Calculated properties

Q: What does rev-vdW-DF2 give for PH2 adsorbed on Al/Ru-terminated RuAl(110)?
A: The closest P(ads)–Ru(surf) contact is 2.32 Å, the closest P(ads)–Al(surf) contact is 2.85 Å and the intra-adsorbate P–H bond length is 1.43 Å.